DFT results

Al1 Ge1 Te3 (P-31m, No. 162) by rev-vdW-DF2 -> volume 29.9 A^3/atom
Ta1 V4 W4 (I4/mmm, No. 139) by r²SCAN -> volume 14.9 A^3/atom
Ag2 Cu1 Pd1 Sn2 (Immm, No. 71) by GGA-PBEsol -> volume 18.2 A^3/atom
Ir7 Sn1 (Fm-3m, No. 225), under uniaxial strain of +2.4% in the [110] direction by GGA-PBEsol -> volume 14.8 A^3/atom